DFT results

- tetragonal Cu3GaSr in I4mm: r2SCAN meta-GGA DOS within ~0.2 eV of EF 0.423 states/eV per atom
- orthorhombic AlBa2GaIn2Zn4 in Amm2: r2SCAN meta-GGA DOS within ~0.2 eV of EF 0.380 states/eV per atom
- tetragonal MnPb2 in I4/mcm, +3% shear deformation between [110] and [001]: optB86b-vdW DOS within ~0.2 eV of EF 0.704 states/eV per atom, largest on-site spin moment 3.581 μ_B
- tetragonal Al5PtRu4 in P4/mmm: DFT-LDA DOS within ~0.2 eV of EF 0.619 states/eV per atom
- monoclinic MoTi2 in C2/m: DFT (PBEsol) DOS within ~0.2 eV of EF 1.414 states/eV per atom, Fermi-surface average of vF 2.726 10⁵ m/s, Drude plasma energy ħω_p averaged over directions 4.842 eV, direction-averaged ρλ 7.392 10⁻¹⁶ Ω m²
- tetragonal AlAs4NSb4 in I-4, under uniaxial strain of -0.5% in the [110] direction: DFT-LDA DOS within ~0.2 eV of EF 0.151 states/eV per atom
- SnCd3SSe3 in R3m: DFT (PBEsol) DOS within ~0.2 eV of EF 0.132 states/eV per atom
- β-Sn, -1.2% isotropic strain within the (100) plane: r2SCAN meta-GGA DOS within ~0.2 eV of EF 0.434 states/eV per atom, Fermi-surface average of vF 13.45 10⁵ m/s, Drude plasma energy ħω_p averaged over directions 9.146 eV, direction-averaged ρλ 8.632 10⁻¹⁶ Ω m², strain energy 1.008 meV per atom, mean in-plane stress σ∥ (positive = tensile) -0.949 GPa